crystal; symmetry; case; theory; remark; result
reaction Ru(PF3)5(g) + 5 (CH3)3CNH2(g) → Ru(s) + 5 CH3CCH(g) + 5 HCN(g) + 5 PH3(g) + 15 HF(g); -; -; CCSD(T) with measured sublimation enthalpies; -; enthalpy change of the reaction at 298 K 32.02 eV
Si dangling bond (backed by three O) near the interface of SiO2 on Si(001) under 1.5% biaxial tension; -; 3.6 Å into the amorphous SiO2 from interface 2; HSE; "one site in one model; one charge is only metastable; this method missed its lab check"; "+1/0 trap level above the silicon valence band edge -0.01 eV; trap depth below the Si conduction band, +1/0 transition 0.89 eV; defect level (+1/0) above E_V of a-SiO2 4.03 eV; thermodynamic transition level (+1/0), energy below the conduction band minimum of amorphous SiO2 3.44 eV; 0/-1 trap level above the silicon valence band edge 1.74 eV; trap depth below the Si conduction band, 0/-1 transition -0.87 eV"
fcc Rh(111)/Rh(111) interface with 3.6 × 10¹⁴ F atoms/cm² between the two sides; -; listed from the bottom up, close-packed rows parallel, the two leads aligned; RPBE; "the same calculation in r2SCAN missed its lab check; an idealized interface"; minimum work of separation 2.10 J/m^2
S-substitutional Te in freestanding ML 1T-ZrS2; -; -; HSE; such sites, shapes and spins missed their lab check; "net spin polarization N_↑ − N_↓ in the +2 charge state 0.0 μ_B; d(Te–S) to the nearest neighbour at q = +2 2.44 angstrom; Bader charge on Te (q = +2) -0.10 e; net spin polarization N_↑ − N_↓ in the +1 charge state 1 μ_B; d(Te–Zr) to the nearest neighbour at q = +1 2.99 angstrom; Bader charge on Te (q = +1) -0.50 e"
Rh4 cluster on freestanding monolayer MoS2 with one in 16 top S atoms missing; -; lowest form found, unreacted with the surface; rev-vdW-DF2; "the same calculation in r2SCAN+rVV10 missed its lab check; each separated part has a vacancy of its own; rests on an intact structure that is metastable against reacting with the surface"; "energy per atom to break the cluster up completely into isolated adatoms on the surface -0.49 eV; single-atom removal energy, referenced to an isolated adatom on the surface -0.90 eV; energy required to break up into separate 2- and 2-atom clusters on the surface 0.00 eV"
an isolated pair of neutral H and La atoms; -; lowest electronic state found, spin-unrestricted; scalar-relativistic CCSD(T); "less sure, as one determinant describes the pair poorly; unlike r2SCAN's"; net number of unpaired spins at a separation of 0.125 Å 0.00
B2 Os1 Sc1; Pnma; r2SCAN structure, axes b < a < c; HSE; -; average Fermi velocity 3.15 ×10⁵ m/s
β-gallium oxide; -; oxygen divacancy (V_O–V_O), on the O site with 3 Ga neighbours at a mean 1.91 Å and the O site with 3 Ga neighbours at a mean 1.87 Å, net spin 1 μB at charge +1 and 0 μB at charge 0, in a metastable form at charge 0; DD-r2SCAN; one charge is never the lowest (negative U); "(+/0) level relative to the valence band maximum 4.10 eV; donor ionization energy (+/0) 1.44 eV"
amorphous Si3N4 with 4.3 NH2 and 4.3 NH per 100 Å² of surface; -; reaction Ru(chd)(CO)3 → Ru(chd)(CO)2* + CO (Ru(chd)(CO)3 = tricarbonyl(1,3-cyclohexadiene)ruthenium), 1.16 nm² cell, gas at 10 Pa; transition-state theory on HSE06-D3(BJ)//r2SCAN+rVV10; "not checked against measurements; its edge-sharing tetrahedra may be unusually reactive; one patch of a glass that a learned potential made; the slab has a lower form"; "k_B T² d ln k_des/dT for the gaseous product at 250 °C 0.12 eV; lg(k_des/s⁻¹) for gaseous product desorption, T = 250 °C 12.9"
the reaction Ir(cyclo[CH2CHCHCHCHCH])(EtCp)* → Ir(EtCp)* + cyclo[CH2CHCHCHCHCH]* on Ir(111); -; -; optB88-vdW//rev-vdW-DF2; the same calculation in rev-vdW-DF2 missed its lab check; activation barrier relative to the adsorbed reactant 0.59 eV
α-quartz silica; P3221; C interstitial, net spin 0 μB at charge +2 and 1 μB at charge +1; r²SCAN; "the same atoms are lower as another defect; a lower electronic state was found; one charge is never the lowest (negative U); other motions may carry the capture; the carrier changes its orbital on the way; one vibration describes it poorly; such barriers missed their lab check, and real ones can be far lower"; Marcus barrier for electron capture in charge state +2 0.27 eV
thermal ALD of RhSi on silicon-terminated RhSi(011) (MnP structure type, b < a < c) with Rh(CH2CHCH2)(CO)2 as the precursor followed by SiH3CH3 as the co-reactant; -; doses: 10 Pa for 2 s then 100 Pa for 10 s, with 5 s purges; a mean-field microkinetic model on optB88-vdW//rev-vdW-DF2 (worse than guessing on published processes); "this model missed its lab check; growth from the precursor alone may be false; the model has no sink for the precursor's carbon, so any that stays limits growth; self-limited growth, with solid C favoured"; "net Rh atom uptake per ALD cycle at 200 °C 1.6 atoms/nm²; net Si atom uptake per ALD cycle at 200 °C 1.9 atoms/nm²"
gaseous Nb; -; name: niobium atom; ωB97M-V//ωB97X-D3(BJ); "not checked against measurements; an atom's spin-orbit lowering may be too small"; adiabatic ionization energy (AIE) 6.59 eV
Al-terminated θ-CuAl2(001) under a thin melt-quenched SiO2 layer; -; layer of 40 atoms per nm², mean of 2 samples, 144 Å² surface cell; LAK + Boltzmann transport; "the same calculation in r2SCAN missed its lab check on pure metals; a learned potential made the layer"; "diffusivity of surface scattering, 1 - p (0 if perfectly specular) 0.779; excess resistivity × film thickness per surface, thick-film limit 15.76 μΩ cm nm"
pristine (-111) facet of m-ZrO2; -; C atom (bonded to 2 H, N and C, and to Zr of the surface) of intact adsorbed Hf(NEtMe)4, coverage 0.75 per nm²; HSE06 ΔSCF on r2SCAN+rVV10 geometries; its lab check passed, but had no case like this; C 1s BE (vs. E_vac of the adsorbate-free surface, one-point calibration to experiment) 290.79 eV
gas-phase ion-pair formation e⁻ + Ru(EtCp)(dmpd) → Ru(dmpd)⁺ + EtCp⁻ + e⁻; -; dmpd: 2,4-dimethylpentadienyl; B2GP-PLYP-D3(BJ)//ωB97X-D3(BJ); not checked against measurements; E_th (thermochemical, 0 K) 9.52 eV
cubic Laves phase Al2La; -; (111) top surface, current in that plane and perpendicular to [10-1], single crystal with fully diffuse surfaces; r2SCAN + a Boltzmann size-effect model; "not checked against measurements; its bulk resistivity comes from a calculation that missed its lab check"; "ρ_film (5 nm, 295 K) 67.5 micro-ohm cm; ρ_film (10 nm, 295 K) 59.1 micro-ohm cm; ρ_film (20 nm, 295 K) 55.1 micro-ohm cm"
gaseous SnMe3(OPh); -; name: trimethyl(phenoxo)tin; binary-encounter-Bethe (BEB) theory on Hartree-Fock orbitals with an ωB97M-V threshold; not checked against measurements; "k_iz (Maxwellian, T_e = 2 eV) 9.9e-16 m³/s; k_iz (Maxwellian, T_e = 3 eV) 6.4e-15 m³/s; k_iz (Maxwellian, T_e = 5 eV) 3.7e-14 m³/s; k_iz (Maxwellian, T_e = 10 eV) 1.8e-13 m³/s"
amorphous In-Ga-Zn-O (In:Ga:Zn = 2:2:1); -; O atom (bonded to 1 In and 2 Zn at 1.87 to 2.10 Å), defect-free, quenched sample 7; r²SCAN; "such values missed their lab check; a learned potential made the glass"; "C_Q(¹⁷O) 4.89 MHz; η_Q 0.38"
germanium; Fd-3m; Ge knock-on, bonded to 4 Ge, 144-atom cell at 0 K, kicked about 3° off [100], 52° from pointing at a bonded neighbour, on a line that passes 1.9 Å from the Ge atom 1.5 Å ahead, one trajectory after a recoil of 17.2 eV; r²SCAN; not checked against measurements; excess energy of the relaxed damaged cell over the undamaged cell 6.23 eV
sinoite (disilicon dinitride oxide); -; H–N complex (H_i–N_O), charge +1, spin 1/2, about Cs symmetry, nucleus: N with 3 Si at 1.70 to 1.74 Å, 2.74 Å from the atom with the most spin, mean of 2 alike; DD-PBE0 on HSE06 geometries; -; "a_iso(¹⁴N) 1.80 MHz; nitrogen-14 anisotropic hyperfine parameter (A∥ − a)/2 2.57 MHz; e²Qq/h (¹⁴N) -1.84 MHz; Voronoi spin population of the atom 0.043 electrons"
gaseous HfH3(SH)⁺; -; doublet, rearranged, cation of: trihydrido(sulfanyl)hafnium; ωB97X-D3(BJ); -; "shortest Hf–H distance 1.794 angstrom; distance between Hf and S 2.323 angstrom"
hcp-Zr symmetric tilt GB, GB plane (11-27), tilt axis [1-100]; -; -; r²SCAN; "not checked against measurements; r2SCAN puts another bulk phase lower; may depend on the cell's size; the boundary is a wide layer"; work of separation from the relaxed surface energies of the pristine crystal 3.11 J/m^2
pair of neutral Be and S atoms in vacuum; -; lowest electronic state found, classical scattering by the repulsive part of the potential, S striking Be at rest, by laboratory energy; scalar-relativistic r2SCAN; not checked against measurements; "nuclear stopping power per unit atomic number density at 456 eV 261 eV Å²; nuclear stopping power per unit atomic number density at 1367 eV 370 eV Å²; nuclear stopping power per unit atomic number density at 4557 eV 486 eV Å²; nuclear stopping power per unit atomic number density at 13672 eV 485 eV Å²"